DFT results

IrRhScSi2 (No. 119)
functional: r²SCAN
3d-projected local density of states at the Fermi level per eV per scandium atom: 0.76
4d-projected local density of states at the Fermi level per eV per rhodium atom: 0.30
5d-projected local density of states at the Fermi level per eV per iridium atom: 0.31
3p-projected local density of states at the Fermi level per eV per silicon atom: 0.19

KSb4F13 (No. 87), Mössbauer signal from 121Sb nuclei
functional: r²SCAN+rVV10
Sb isomer shift δ (vs. InSb): -6.32 mm/s
Sb quadrupole interaction eQV_zz: 16.29 mm/s
Sb-site Vzz: -37.2 ×10²¹ V/m²
EFG asymmetry parameter η at the Sb site: 0.14

ZnTmRbTe3 (No. 63)
functional: r²SCAN+rVV10
effective mass of holes in the a direction: 0.18 m₀
c-axis hole effective mass: 1.2 m₀
mh* along b: 2.1 m₀

Ga2MgCa5 (No. 140)
functional: r²SCAN
Ga–Ga nearest-neighbor distance: 2.62 Å
NN Ca–Ga separation: 3.15 Å
NN Ca–Mg separation: 3.49 Å